Calculated properties

| compound | case | method | remark | result |
|---|---|---|---|---|
| isolated neutral Nb–Mo atom pair | lowest electronic state found, relative to the separated-atom limit | scalar-relativistic PBE0 | not checked against measurements | V(r = 0.3 Å) 10337.3 eV; V(r = 0.35 Å) 7005.4 eV; V(r = 0.4 Å) 4989.5 eV; V(r = 0.45 Å) 3501.2 eV; V(r = 0.5 Å) 2512.2 eV; V(r = 0.6 Å) 1405.3 eV |
| isolated neutral P–Cr atom pair | lowest electronic state found, relative to the separated-atom limit | scalar-relativistic LDA | not checked against measurements | V(r = 1.1 Å) 36.87 eV; V(r = 1.2 Å) 22.52 eV; V(r = 1.3 Å) 13.39 eV; V(r = 1.4 Å) 7.062 eV; V(r = 1.5 Å) 2.773 eV; V(r = 1.6 Å) -0.016 eV |
| isolated neutral Ge–Bi atom pair | lowest electronic state found, relative to the separated-atom limit | scalar-relativistic PBE0 | not checked against measurements; lacks spin-orbit coupling, which matters here | V(r = 1.8 Å) 4.426 eV; V(r = 2 Å) -0.031 eV; V(r = 2.2 Å) -1.734 eV |
| isolated neutral Hg–Tl atom pair | lowest electronic state found, relative to the separated-atom limit | scalar-relativistic Hartree-Fock | not checked against measurements | V(r = 1 Å) 412.3 eV; V(r = 1.1 Å) 267.9 eV |
| isolated neutral V–Sb atom pair | lowest electronic state found, relative to the separated-atom limit | scalar-relativistic CCSD(T) | not checked against measurements | V(r = 1.3 Å) 48.45 eV; V(r = 1.4 Å) 31.69 eV; V(r = 1.5 Å) 20.54 eV; V(r = 1.6 Å) 13.13 eV; V(r = 1.8 Å) 4.559 eV; V(r = 2 Å) 0.440 eV |
| isolated neutral Ca–Se atom pair | lowest electronic state found, relative to the separated-atom limit | scalar-relativistic r2SCAN | not checked against measurements | V(r = 0.6 Å) 692.0 eV; V(r = 0.7 Å) 423.9 eV; V(r = 0.8 Å) 274.2 eV; V(r = 0.9 Å) 180.7 eV; V(r = 1 Å) 119.1 eV; V(r = 1.1 Å) 77.96 eV |
| an isolated pair of neutral Cr atoms | lowest electronic state found, relative to the separate atoms | scalar-relativistic PBE0 | not checked against measurements | V(r = 1.1 Å) 26.10 eV; V(r = 1.2 Å) 13.69 eV; V(r = 1.3 Å) 7.110 eV; V(r = 1.4 Å) 3.794 eV; V(r = 1.5 Å) 2.073 eV; V(r = 1.6 Å) 1.173 eV |
| isolated neutral Mg–Xe atom pair | lowest electronic state found, relative to the separated-atom limit | scalar-relativistic MP2 | not checked against measurements | V(r = 3 Å) 0.403 eV; V(r = 3.25 Å) 0.206 eV; V(r = 3.5 Å) 0.095 eV; V(r = 3.75 Å) 0.034 eV; V(r = 4 Å) 0.003 eV |
| isolated neutral Al–Nb atom pair | lowest electronic state found, relative to the separated-atom limit | scalar-relativistic r2SCAN | not checked against measurements | V(r = 0.5 Å) 1061.6 eV; V(r = 0.6 Å) 591.6 eV; V(r = 0.7 Å) 358.3 eV; V(r = 0.8 Å) 232.5 eV; V(r = 0.9 Å) 156.1 eV; V(r = 1 Å) 104.6 eV |
| an isolated pair of neutral Cr and Tc atoms | lowest electronic state found, relative to the separate atoms | scalar-relativistic CCSD(T) | not checked against measurements | V(r = 0.3 Å) 6934.0 eV; V(r = 0.35 Å) 4626.9 eV; V(r = 0.4 Å) 3224.9 eV; V(r = 0.45 Å) 2314.6 eV; V(r = 0.5 Å) 1696.0 eV; V(r = 0.6 Å) 959.2 eV |
| isolated neutral Cr–Ir atom pair | lowest electronic state found, relative to the separated-atom limit | scalar-relativistic r2SCAN | not checked against measurements | V(r = 0.7 Å) 701.3 eV; V(r = 0.8 Å) 395.3 eV; V(r = 0.9 Å) 229.3 eV |
| isolated neutral Sc–Sn atom pair | lowest electronic state found, relative to the separated-atom limit | scalar-relativistic ωB97M-V | not checked against measurements | V(r = 0.6 Å) 1029.2 eV; V(r = 0.7 Å) 597.4 eV; V(r = 0.8 Å) 368.1 eV; V(r = 0.9 Å) 238.6 eV; V(r = 1 Å) 160.2 eV; V(r = 1.1 Å) 109.2 eV |
| isolated neutral Na–Zn atom pair | lowest electronic state found, relative to the separated-atom limit | scalar-relativistic LDA | not checked against measurements | V(r = 0.15 Å) 11027.7 eV; V(r = 0.2 Å) 6313.3 eV; V(r = 0.25 Å) 4031.3 eV; V(r = 0.3 Å) 2647.7 eV; V(r = 0.35 Å) 1783.0 eV; V(r = 0.4 Å) 1240.2 eV |
| isolated neutral Si–Ag atom pair | lowest electronic state found, relative to the separated-atom limit | scalar-relativistic PBE0 | not checked against measurements | V(r = 0.2 Å) 11682.1 eV; V(r = 0.25 Å) 7173.3 eV; V(r = 0.3 Å) 4744.0 eV; V(r = 0.35 Å) 3306.4 eV; V(r = 0.4 Å) 2336.2 eV; V(r = 0.45 Å) 1672.4 eV |
| isolated neutral Ga–Kr atom pair | lowest electronic state found, relative to the separated-atom limit | scalar-relativistic Hartree-Fock | not checked against measurements | V(r = 2 Å) 4.104 eV; V(r = 2.2 Å) 2.331 eV; V(r = 2.4 Å) 1.360 eV; V(r = 2.6 Å) 0.803 eV; V(r = 2.8 Å) 0.475 eV; V(r = 3 Å) 0.279 eV |
| isolated neutral Ag–Pb atom pair | lowest electronic state found, relative to the separated-atom limit | scalar-relativistic Hartree-Fock | not checked against measurements | V(r = 0.4 Å) 8506.1 eV; V(r = 0.45 Å) 5950.1 eV; V(r = 0.5 Å) 4307.1 eV; V(r = 0.6 Å) 2421.7 eV; V(r = 0.7 Å) 1407.9 eV; V(r = 0.8 Å) 839.7 eV |